Calculated properties

crystal & space group & case & functional & remark & result \\
\hline
clean molybdenum (110) surface & - & reaction [C4H9O3P]H* + MoCl5 → [C4H9O3P]MoCl4* + HCl at a full inhibitor layer of butylphosphonic acid (bound by BuPO3H2 → PC4H10O3* + ½ H2; 5.9 per nm²), less one molecule per cell,, surface cell area 1.54 nm² & optB88-vdW//r²SCAN+rVV10 & not checked against measurements; the reference layer relaxed to a lower form & reaction energy (from the separated reactants to the separated products) 0.21 eV \\
RuAl & Pm-3m & unsupported 0.45-nm-thick nanosheet with (100) faces, made, 3 atomic layers thick, Al-terminated top and bottom, current in the [010] direction at 300 K & PBEsol on rescaled r²SCAN geometries & not checked against measurements & ballistic conductance per width (Fermi level shifted by -0.2 eV) 2.75 G₀/nm; ballistic conductance per width (Fermi level shifted by -0.1 eV) 3.16 G₀/nm; ballistic conductance per width (Fermi level shifted by +0.1 eV) 4.15 G₀/nm; ballistic conductance per width (Fermi level shifted by +0.2 eV) 5.02 G₀/nm \\
the reaction NH2* + O* → NH* + OH* on Co/Si-terminated CoSi(100) & - & - & rev-vdW-DF2 & this method missed its lab check & activation barrier from the separately adsorbed reactants 1.13 eV \\
normal-density amorphous SiO2 generated by bond switching & - & one Kr atom, at the minimum-energy site of one simulation cell, centre 3.21 Å from the closest atom of the guest-free glass, closest contact Kr···O = 3.26 Å & r²SCAN+rVV10 & not checked against measurements; the glass is a bond-switching model & solution energy (from the free gas, negative if bound) -0.29 eV; zero-point correction to the solution energy 0.01 eV \\
m-Hf0.5Zr0.5O2 (-111) slab in vacuum (P21/c, 6 cation layers) & - & Hf and Zr in alternate planes, bare, doped with 1 Ti for Hf per 44 Å² cell, dopants in the outermost cation layer & r²SCAN on r²SCAN+rVV10 geometries & the same calculation in r2SCAN+rVV10 missed its lab check & segregation energy from the film's middle (negative if favorable) -0.262 eV per Ti \\
the reaction CH2C(CH)CH2* → CH2CCH2* + CH* on Al/Ir-terminated IrAl(110) & - & - & optB88-vdW//rev-vdW-DF2 & not checked against measurements & reaction energy (each species adsorbed separately) 0.28 eV \\
the reaction Mo(OH)Cl* → MoCl* + OH* on Mo/N-terminated β-Mo2N(001) & - & - & optB88-vdW//rev-vdW-DF2 & this method puts whole depositions too far uphill & reaction energy (each species adsorbed separately) 0.78 eV \\
clean Si0.5Ge0.5(001)-2×1 & - & band of the Si-H stretch of SiH bonded to Ge and two Si (one mode per cell) at the reacting site after the step AsH3(g) → AsH2* + H* (at the two atoms of one dimer (bare Si and bare Si)), 2.5 nm² surface cell & DFT (PBEsol) & not checked against measurements; the product may have lower forms; rough, from few k-points & infrared intensity (per cell, summed over both in-plane directions) 13 km/mol \\
free-standing monolayer GeSe (puckered) & - & - & dielectric-dependent range-separated hybrid r²SCAN & such values missed their lab check & valence band maximum relative to the vacuum level -5.51 eV \\
amorphous In-Ga-O with In:Ga = 1:2 & - & Ga atom (neighbours O at 1.89, 1.91, 1.92, 1.95 and 1.96 Å; nearest metal Ga at 2.93 Å; 4.8 Å from the defect) at an O vacancy (charge +1; the missing O was bonded to 1 In and 3 Ga; nearest metals Ga at 1.8 Å, Ga at 1.8 Å, Ga at 2.3 Å, In at 2.8 Å and Ga at 3.1 Å) & HSE06 on r²SCAN geometries & a learned potential made the glass; this form is never the stable one in HSE06 & net s spin on the atom (in its PAW sphere) 0.002 electrons; net p spin on the atom (in its PAW sphere) 0.002 electrons; net d spin on the atom (in its PAW sphere) 0.001 electrons \\
AlN(10-10) clean surface & - & reaction NH3(g) → NH2* + H* (dissociative adsorption; NH2 goes to the Al atom and H to the N atom) at two top atoms that surface each other across a trough (bare Al and bare N), 1.23 nm² supercell & HSE06-D3(BJ)//r²SCAN+rVV10 & not checked against measurements & adsorption energy before reaction (negative if bound) -1.96 eV; reaction energy (from the separated reactants to the product) -2.10 eV \\
an adlayer of atomic Mo on Si-terminated Mo3Si(110) & - & 1.35 nm² cell & rev-vdW-DF2 & not checked against measurements; lies above a mixture of thinner and denser layers in rev-vdW-DF2 & mean formation energy per adsorbate (14.8 per nm², against Mo(s)) 0.47 eV \\
the gas-phase dissociative ionization e⁻ + GaH2Et → GaHEt⁺ + H + 2 e⁻ & - & - & ωB97M-V//ωB97X-D3(BJ) & not checked against measurements & thermochemical threshold energy at 0 K 9.69 eV \\
O vacancy with added 2 F near the interface of orthorhombic Hf0.5Zr0.5O2(100) on amorphous SiO2 & - & in o-Hf0.5Zr0.5O2, 0.3 Å away from interface 1 & HISS & one site in one model; the defect moves or rebonds away from this site; not checked against measurements & binding energy (positive if bound) relative to 2 free F atoms (charge +2 before and after) 5.06 eV; binding energy (positive if bound) relative to 2 free F atoms (Fermi level at the VBM of orthorhombic Hf0.5Zr0.5O2) 5.06 eV; binding energy (positive if bound) relative to 2 free F atoms (Fermi level at mid-gap of orthorhombic Hf0.5Zr0.5O2) 8.20 eV \\
SnI3⁺ + F + 2e⁻ channel in electron ionization of gaseous SnFI3 & - & - & r²SCAN-D4//ωB97X-D3(BJ) & not checked against measurements & thermochemical threshold energy at 0 K 12.16 eV \\
ytterbium-doped wurtzite AlN (16.7% of cation sites) & - & zero external stress, single Al40Yb8N48 SQS cell, concerted ferroelectric switching via layered hexagonal geometry & r²SCAN+rVV10 & not checked against measurements & switching barrier 213.4 meV per formula unit; energy of the reversed state relative to the start, with the dopants left in place 3.5 meV per formula unit; spontaneous polarization (half the charge switched along c) 121.1 μC/cm² \\